formula & space group & system & experimental value & theory & remark & result \\
\hline
VMoGe4 & Cmme & - & - & r2SCAN & - & calculated band gap E$_{g}$ 0.0 eV \\
BN & F-43m & Co substituting for B, 3.7% Co & undoped BN (cubic, F-43m): band gap = 6.4 eV & DD-RSH-CAM & doubtful & calculated max. energy gap near E$_{F}$ 3.683 eV \\
WAl12 & Im-3 & Cd substituting for W, 1 in 4 & - & HSE06 & doubtful & mean density of states in a window of roughly ±0.4 eV centred on E$_{F}$ 0.242 states/eV per atom \\
Th$_{5}$Pb$_{3}$ & P6$_{3}$/mcm & Ga on the Pb site (Ga$_\text{Pb}$), substituted fraction x = 1/12 & - & r2SCAN & - & ΔE$_{sub}$ 0.1 eV \\
Pd$_{2}$Te$_{3}$ & R-3m & neutral vacant Pd site (Va$_\text{Pd}$), 35-atom simulation cell & - & r2SCAN & - & mean density of states in a window of roughly ±0.4 eV centred on E$_{F}$ 0.525 states/eV per atom \\
Au$_{4}$Cu$_{3}$(100) slab & I4/mmm & 4.4 Å slab & - & WC & - & work function Φ 4.7 eV \\
NbIn & I4/mmm & Pb substituting for In, 1 in 12 & - & MS0 & doubtful: the cells may differ in a second way, such as a distortion that only some of them made, so their differences needn't come from the stated change & mean density of states in a window of roughly ±0.4 eV centred on E$_{F}$ 0.561 states/eV per atom \\
Zr$_{2}$TiCu(110) slab & P4/mmm & 4.3 Å slab & - & MS-PBEl & - & mean density of states in a window of roughly ±0.2 eV centred on E$_{F}$ 1.026 states/eV per atom \\
Sr$_{2}$IrCuO$_{6}$(100) slab & I4/m & 5.3 Å slab & - & PBEsol & not the ground state & E$_{surf}$ 0.9 J/m^2 \\
CuGaAl(100) slab & P4/nmm & 4.1 Å slab & - & LDA & doubtful: it includes the strain energy of another functional's geometry & E$_{surf}$ 1.3 J/m^2 \\
chalcopyrite cadmium germanium diarsenide & - & Al on the Ge site (Al$_\text{Ge}$), substituted fraction x = 1/10 & - & r2SCAN & - & ΔE$_{sub}$ -0.5 eV \\
Ra$_{2}$Sn(110) slab & Fm-3m & 9.0 Å slab & - & HSE06 & doubtful: this k-mesh is coarse for a metal & work function Φ 2.9 eV \\